Calculated properties

PBEsol (partly with r2SCAN force constants) + T-matrix and Boltzmann transport run on beta-Ga2O3 [C2/m], Nb on Ga's site, octahedral Ga site, charge +2, no free-carrier scattering, 1e20 defects/cm³ (remark: the same calculation in r2SCAN missed its lab check on dopants that give free carriers) finished: mean phonon-defect scattering rate from the mass change alone (1.5 THz) = 0.061 ns⁻¹, mean phonon-defect scattering rate from the mass change alone (2 THz) = 0.26 ns⁻¹, mean phonon-defect scattering rate from the mass change alone (3 THz) = 1.9 ns⁻¹, mean phonon-defect scattering rate from the mass change alone (4 THz) = 7.7 ns⁻¹, mean phonon-defect scattering rate from the mass change alone (6 THz) = 4.3 ns⁻¹